Simulation summary

| compound | symmetry | system | functional | result | measured |
|---|---|---|---|---|---|
| Hf$_{2}$Bi | C2/m, #12 | non-spin-polarized | r2SCAN+rVV10 | density 12.68 g/cm³; energy of cohesion 5.50 eV per atom; D(E$_{F}$) 0.547 per eV per atom | - |
| chromium monoboride | Cmcm, #63 | - | GGA-PBE | density 6.25 g/cm³; energy relative to competing phases 10 meV atom⁻¹; energy of cohesion 5.71 eV per atom; D(E$_{F}$) 0.69 per eV per atom | density 6.15 g/cm³ |
| Rb$_{3}$LaF$_{6}$ | P2$_{1}$/c, #14 | - | r²SCAN | density 3.80 g/cm³; energy relative to competing phases 44 meV atom⁻¹; energy of cohesion 4.65 eV per atom | - |
| CaY$_{2}$Cu$_{4}$ | Immm, #71 | - | r²SCAN | density 5.39 g/cm³; energy relative to competing phases 47 meV atom⁻¹; energy of cohesion 3.86 eV per atom; D(E$_{F}$) 0.73 per eV per atom | - |
| Zn$_{5}$O$_{2}$(PO$_{4}$)$_{2}$ | P2$_{1}$/c, #14 | - | r²SCAN | density 4.76 g/cm³; energy of cohesion 4.38 eV per atom | - |
| IrPtSi$_{3}$ | P-3m1, #164 | - | r²SCAN | density 10.08 g/cm³; energy relative to competing phases 69 meV atom⁻¹; energy of cohesion 5.93 eV per atom; D(E$_{F}$) 0.25 per eV per atom | - |
| sodium bismuthate | R3c, #161 | - | r2SCAN+U | density 7.06 g/cm³ | NaBiO3 (R-3): density 6.5 g/cm³ (given as relative density) |
| Na$_{2}$Sc$_{3}$Au$_{4}$ | I4/mmm, #139 | - | r2SCAN+rVV10 | density 8.41 g/cm³; energy of cohesion 3.98 eV per atom; D(E$_{F}$) 0.561 per eV per atom | - |
| Na$_{4}$Mg$_{3}$Sb$_{2}$O$_{10}$ | P1, #1 | - | r²SCAN | density 4.22 g/cm³; energy relative to competing phases 43 meV atom⁻¹; energy of cohesion 4.42 eV per atom | - |
| Sc$_{5}$C$_{2}$O$_{3}$ | I4/mmm, #139 | - | r²SCAN | density 4.21 g/cm³; energy relative to competing phases 22 meV atom⁻¹; energy of cohesion 6.73 eV per atom; D(E$_{F}$) 0.19 per eV per atom | - |
| LiMgCl3 | P3m1 | - | r2SCAN+rVV10 | density 2.14 g/cm³; energy of cohesion 3.59 eV per atom | - |
| LiPtGa2 | Fm-3m | - | GGA-PBE | density 9.63 g/cm³; energy relative to competing phases -52 meV atom⁻¹; energy of cohesion 3.71 eV per atom; D(E$_{F}$) 0.23 per eV per atom | - |